Simulation summary

Calculations on interstitial O (O_i) in InGaZnO4 in P2/m (Ga and Zn ordered in rows, charge +1, spin 1/2, about Cs symmetry, nucleus: In with 6 O at 2.09 to 2.27 Å, 2.99 Å from the atom with the most spin, mean of 2 alike) with HSE (remark: the state is in doubt; the isotropic part lacks core polarization) yield an isotropic ¹¹⁵In hyperfine coupling a of -64.7 MHz and an axial ¹¹⁵In hyperfine coupling b (A∥ = a + 2b) of 6.31 MHz.

Calculations on O-site N paired with a F interstitial defect (N_O–F_i) in c-In2O3 (charge -1, spin 1/2, about C1 symmetry, nucleus: In with 5 O at 2.11 to 2.24 Å and 1 N at 2.19 Å, 2.19 Å from the atom with the most spin) with HSE (remark: a lower, rearranged state exists; the isotropic part lacks core polarization) yield an isotropic ¹¹⁵In hyperfine coupling a of -155 MHz and an axial ¹¹⁵In hyperfine coupling b (A∥ = a + 2b) of -2.45 MHz.